amorphous In-Zn oxide (In:Zn = 2:1), In atom (bonded to 6 O at 2.09 to 2.33 Å), defect-free, quenched sample 3 by r²SCAN (remark: such values missed their lab check, which had only other elements; a learned potential made the glass) => quadrupole coupling C_Q of ¹¹⁵In 179 MHz, field-gradient asymmetry η 0.88
amorphous InGaZnO_x (In/Ga/Zn molar ratio 3/1/2), In atom (bonded to 5 O; to 7 O without the defect; 2.63 Å from the defect) at an O vacancy (charge +2; the missing O was bonded to 2 In, 1 Ga and 1 Zn; nearest metals In at 2.0 Å, Ga at 2.1 Å, In at 2.6 Å, Zn at 2.8 Å and Zn at 3.2 Å) by HSE06 on r2SCAN geometries (remark: such values missed their lab check, which had only other elements; a learned potential made the glass; includes a lasting rearrangement of the glass) => quadrupole coupling C_Q of ¹¹⁵In 300 MHz
amorphous InGaZnO_x (In/Ga/Zn molar ratio 2/1/3), In atom (bonded to 6 O at 2.12 to 2.32 Å), quenched sample no. 7, free of defects by HSE06 on r2SCAN geometries (remark: such values missed their lab check, which had only other elements; a learned potential made the glass) => quadrupole coupling C_Q of ¹¹⁵In 87 MHz
amorphous ternary oxide containing indium and zinc in a mole ratio of 1 to 1, In atom (bonded to 5 O and 1 H; to 5 O without the defect; 2.07 Å from the defect) at an O vacancy holding two H (charge 0; as two H on metals; the missing O was bonded to 3 In and 1 Zn; nearest metals Zn at 1.9 Å, In at 2.1 Å, In at 2.2 Å, In at 2.8 Å and In at 3.0 Å) by HSE06 on r2SCAN geometries (remark: such values missed their lab check, which had only other elements; a learned potential made the glass) => quadrupole coupling C_Q of ¹¹⁵In -131 MHz
amorphous InGaZnO_x (In/Ga/Zn molar ratio 3/1/1), In atom (bonded to 5 O; 3.04 Å from the defect) at interstitial H (charge +1; as a hydroxyl; nearest metals Zn at 2.3 Å, In at 2.6 Å, In at 2.6 Å, In at 2.6 Å and In at 3.0 Å) by LAK on r2SCAN geometries (remark: such values missed their lab check, which had only other elements; a learned potential made the glass; the structure isn't a minimum in HSE06; includes a lasting rearrangement of the glass) => quadrupole coupling C_Q of ¹¹⁵In -214 MHz
amorphous ternary oxide containing indium and zinc in a mole ratio of 5 to 1, In atom (neighbours O at 2.05, 2.07 and 2.18 Å; H at 1.86 and 1.88 Å; nearest metal In at 3.27 Å; 1.78 Å from the defect) at an O vacancy holding two H (charge 0; as two H on metals; the missing O was bonded to 3 In; nearest metals In at 1.8 Å, In at 2.2 Å, In at 2.3 Å, In at 3.1 Å and In at 3.3 Å) by HSE06 on r2SCAN geometries (remark: such values missed their lab check, which had only other elements; a learned potential made the glass; includes a lasting rearrangement of the glass) => quadrupole coupling C_Q of ¹¹⁵In 195 MHz, field-gradient asymmetry η 0.20
InGaZnO4 with an amorphous structure, In atom (bonded to 6 O; to 5 O without the defect; 2.73 Å from the defect) at interstitial H (charge +1; as a hydroxyl; nearest metals Ga at 2.6 Å, In at 2.7 Å, In at 2.7 Å, Ga at 3.0 Å and Zn at 3.4 Å) by HSE06 on r2SCAN geometries (remark: such values missed their lab check, which had only other elements; a learned potential made the glass; includes a lasting rearrangement of the glass) => quadrupole coupling C_Q of ¹¹⁵In -297 MHz
amorphous InGaZnO_x (In/Ga/Zn molar ratio 10/1/1), In atom (bonded to 5 O; 2.79 Å from the defect) at an O vacancy with one H 2.7 Å away (charge -1; as H on metal; the missing O was bonded to 3 In; the metals nearest to the vacant site are Ga at 1.6 Å, In at 2.1 Å, In at 2.1 Å, In at 2.2 Å and In at 3.9 Å) by LAK on r2SCAN geometries (remark: such values missed their lab check, which had only other elements; a learned potential made the glass; it may ionize in a larger cell; metals trap two of the electrons, and in HSE06 such forms are almost never as stable as charge +1) => quadrupole coupling C_Q of ¹¹⁵In -173 MHz
amorphous InGaZnO_x (In/Ga/Zn molar ratio 1/1/2), In atom (bonded to 5 O and 1 H; to 6 O without the defect; 1.87 Å from the defect) at interstitial H (charge -1; as H on metal; nearest metals Zn at 1.6 Å, In at 1.9 Å, Ga at 2.5 Å, Ga at 3.0 Å and Ga at 3.4 Å) by HSE06 on r2SCAN geometries (remark: such values missed their lab check, which had only other elements; a learned potential made the glass; usually not the lowest form at this charge; includes a lasting rearrangement of the glass) => quadrupole coupling C_Q of ¹¹⁵In -202 MHz
amorphous ternary oxide containing indium and gallium in a mole ratio of 3 to 1, In atom (bonded to 6 O; 3.95 Å from the defect) at an O vacancy holding one H (charge +1; as H on metal; the missing O was bonded to 3 In and 1 Ga; nearest metals In at 2.0 Å, In at 2.4 Å, Ga at 2.5 Å, In at 2.6 Å and In at 2.8 Å) by r²SCAN (remark: such values missed their lab check, which had only other elements; a learned potential made the glass; includes a lasting rearrangement of the glass; the sign means little, as η is near 1) => quadrupole coupling C_Q of ¹¹⁵In 185 MHz, field-gradient asymmetry η 0.91
amorphous InGaZnO_x (In/Ga/Zn molar ratio 3/2/1), In atom (bonded to 6 O; 3.97 Å from the defect) at an O vacancy (charge 0; the missing O was bonded to 2 In, 1 Ga and 1 Zn; nearest metals Zn at 1.5 Å, Ga at 1.7 Å, In at 2.2 Å, In at 2.7 Å and In at 3.2 Å) by r²SCAN (remark: such values missed their lab check, which had only other elements; a learned potential made the glass) => quadrupole coupling C_Q of ¹¹⁵In -164 MHz, field-gradient asymmetry η 0.32
amorphous InGaZnO_x (In/Ga/Zn molar ratio 4/1/1), In atom (bonded to 5 O; 3.70 Å from the defect) at an O vacancy holding two H (charge 0; as two H on metals; the missing O was bonded to 3 In; nearest metals In at 2.1 Å, In at 2.2 Å, In at 2.2 Å, In at 3.0 Å and In at 3.4 Å) by HSE06 on r2SCAN geometries (remark: such values missed their lab check, which had only other elements; a learned potential made the glass) => quadrupole coupling C_Q of ¹¹⁵In 271 MHz